{"compound": "bare monoclinic HfO2(001)", "system": "Ru atom (bonded to 4 O, and to O of the surface) of intact adsorbed RuO4, coverage 0.95 per nm²", "method": "r²SCAN ΔSCF on r²SCAN+rVV10 geometries", "remark": "its lab check passed, but had no case like this; the surface is metastable, as it has a lower form; its calibration, in a metal, may not carry over; a bond of the surface opens; less sure, as electrons probably drifted into a level that the hole pulls down; functionals disagree widely; less sure for a transition metal in a compound", "Ru 3d5/2 core-level binding energy (CLBE, from the surface's pre-adsorption vacuum level, aligned to one measured peak) [eV]": 291.34}